{"formula": "hexagonal 2H-MoSe2 (P63/mmc) with Mo sites 4.17% occupied by Fe (6.7×10²⁰ dopants/cm³)", "case": "bulk layered crystal, periodic array of neutral dopants, at the undoped r2SCAN+rVV10 lattice, site symmetry mm2", "xc": "r²SCAN+rVV10", "remark": "not checked against measurements; another form is close in energy, and other methods may prefer it", "mean nearest-neighbor distance of Fe [Å]": 2.423, "shortest nearest-neighbor distance of Fe [Å]": 2.412, "longest nearest-neighbor distance of Fe [Å]": 2.444, "displacement of Fe from the lattice site [Å]": 0.12, "magnetic moment per dopant [μB]": 2, "mean nearest-neighbor distance of the replaced atom in the undoped host [Å]": 2.530}